We ran PET-OMat-S (machine-learned potential) on Ca2MgRu2 in Immm, orthorhombic and found that its energy of formation is 0.04 eV per atom.
We ran DFT-LDA on PbSnS2 in P4/mmm, tetragonal and found that its energy of formation is -0.58 eV per atom.
When KNaBeGeF6 in R3 is calculated with r2SCAN meta-GGA, the energy of formation is -2.90 eV per atom.
When C16H24I4CuN2 in C2, monoclinic is calculated with DFT-LDA (remark: doubtful: it includes the strain energy of another functional's geometry), the energy of formation is -0.28 eV per atom.
When LuZnGe in P63/mmc, hexagonal is calculated with HSE06 hybrid DFT (remark: doubtful: it relaxed to a cell whose proportions differ from the given one's by over 8%), the energy of formation is -0.58 eV per atom.
When YZn2Tl in Cmcm is calculated with r2SCAN meta-GGA, the energy of formation is -0.33 eV per atom.
When Hf5Sc2N3 in R-3m, rhombohedral is calculated with r2SCAN meta-GGA, the energy of formation is -1.21 eV per atom.
When NbIrCu4 in F-43m, cubic is calculated with r2SCAN+rVV10, the energy of formation is -0.16 eV per atom.
When Zr2VAg in P4/mmm is calculated with DFT (PBEsol), the energy of formation is 0.00 eV per atom.
We ran HSE06 hybrid DFT on BaAg2MnTe4 in I222 (remark: doubtful: it includes the strain energy of another functional's geometry) and found that its energy of formation is -0.58 eV per atom.
We ran SCAN on BaCaTe2 in P4/mmm and found that its energy of formation is -1.85 eV per atom.
We ran r2SCAN meta-GGA on Co5Ga3 in Cmmm and found that its energy of formation is -0.17 eV per atom.
When NbW3S7Se in P3m1, trigonal is calculated with rev-vdW-DF2, the energy of formation is -0.97 eV per atom.
We ran WC on Hf5Cr in Cmmm, orthorhombic (remark: doubtful: it includes the strain energy of another functional's geometry) and found that its energy of formation is 0.10 eV per atom.
When Sn2Pb2HgTe5 in Cm, monoclinic is calculated with DFT (PBEsol), the energy of formation is -0.26 eV per atom.
We ran rVV10 on C12H16Cl2CuN4O2 in P-1, triclinic and found that its energy of formation is -0.25 eV per atom.